| Compound | Space group | Method | Result |
|---|---|---|---|
| barium ruthenium tantalum oxide Ba₃Ru₂TaO₉ | P6₃/mmc | r2SCAN | on-site magnetic moment m_Ru 0.26 μB |
| cesium thallium chromium bromide Cs₃Tl₃CrBr₈ | C2/m | r²SCAN+U+rVV10 | on-site magnetic moment m_Cr 3.62 μB |